Q: What does r2SCAN, from the optical spectrum give for Ca3In10Sb2Te in P4/mmm?
A: The plasma frequency of the Drude term is 4.38 eV.

Task: estimate the DFT-r2SCAN result for ScAu₂ in I4/mmm.
Answer: width of the hyperbolic energy window 0.00 eV, C*ab 6, CIELAB L* 78, a* (CIE 1976 L*a*b*) -5, b* color value (+ yellow, − blue) 4 and smallest eigenvalue of the plasma frequency tensor 4.17 eV

Task: estimate the r2SCAN+D4 result for WMo₂Se₄S₂ in P3m1.
Answer: net spin moment 0.00 μB/atom

Task: estimate the DFT-r2SCAN result for BaSi₆ON₈ in Imm2.
Answer: E_f -1.54 eV/atom

Q: What does DFT-r2SCAN give for NiPtBe₂ in Fm3̄m?
A: The ρ is 11.21 g/cm³, the decomposition energy ΔEd (compound minus competing phases) is -38 meV atom⁻¹, the E_coh per atom is 5.13 eV/atom and the density of states at the Fermi level is 0.36 per eV per atom.

Task: estimate the DFT-r2SCAN result for KCuZrS₃ in Cmcm.
Answer: theoretical Kane energy parameter of the lowest vertical band-to-band transition 0.14 eV

Task: estimate the r2SCAN, from the Fermi surface result for Cs₂Au₂Cl₅ in I4̄2m.
Answer: ⟨ħω_p⟩ 2.39 eV

Task: estimate the DFT-r2SCAN result for Ti₂Rh in I4/mmm.
Answer: average volume per atom 15.2 Å3/atom

Q: What does DFT-r2SCAN give for SrPt in Pm3̄m?
A: The net spin moment is 0.00 μB/atom.

Task: estimate the r2SCAN+rVV10 result for Cs₆AgSn₈ in R3̄.
Answer: ρ 4.49 g/cm³, E_coh per atom 2.68 eV/atom and density of states at the Fermi level 0.568 per eV per atom

Q: What does r2SCAN+rVV10 give for NaPaKr₂Cl₆ in P3̄m1?
A: The E_f is -1.74 eV/atom.

Q: What does DFT-HSE06 give for spinel MgSc₂Te₄?
A: The theoretical smallest valence-to-conduction band separation at the same k-point is 1.16 eV.